Calculated properties

triclinic chromium tin fluoride CrSnF6 (P-1) by r2SCAN meta-GGA → volume 14 Å³/atom
trigonal Gd3C2F (P-3m1) by r2SCAN meta-GGA (remark: the magnetic order is undecided) → largest atomic moment 6.99 μB, magnetisation 2.36 T, size of the spin polarisation at Fermi level 100 %, lead of parallel spins over the best other order -6 meV per magnetic atom
Y2Se3S (Pc) by r2SCAN meta-GGA → formation energy -1.8 eV/atom
orthorhombic lead bismuth oxyiodide (PbBiO2I) (Cmcm) by rev-vdW-DF2 → magnetic moment 0.0 μB/atom
rhombohedral lithium lutetium yttrium telluride Li2LuYTe4 (R-3m) by HSE06 hybrid DFT → theoretical least direct gap 2.65 eV, density 5.80 g/cm³
tetragonal rubidium calcium hydride Rb3Ca2H7 (I4/mmm) by DFT (PBE) → magnetic moment 0.0 μB/atom
tetragonal CaBiO2I (I4mm) by r²SCAN+rVV10 → density 6.44 g/cm³, energy above competing phases 11 meV/atom, cohesive energy 4.42 eV/atom
rhombohedral nickel iron oxide Ni3Fe3O8 (R-3m), double counting: fixed, kelvin: 600 by PBEsol+DMFT at 600 K with a fixed double counting → magnetic ions' share of the states at the poorer edge of the gap by DMFT, taken as 0 if there is no gap or a wide band sets it 0.0 %
orthorhombic cesium copper chloride CsCu2Cl3 (Cmcm) by r²SCAN+rVV10 → density 4.15 g/cm³, energy above competing phases 31 meV/atom, cohesive energy 3.37 eV/atom
trigonal lithium chromium telluride LiCrTe2 (P-3m1) by HSE06 hybrid DFT → narrowing of the HSE06 gap on aligning the spins 0.49 eV, HSE06 gap with parallel spins 0.30 eV
orthorhombic manganese iron phosphide Mn5FeP3 (Ama2) by DFT (PBE) → volume 12 Å³/atom
monoclinic CsSbBr6 (C2/c) by r²SCAN+rVV10 → volume 34 Å³/atom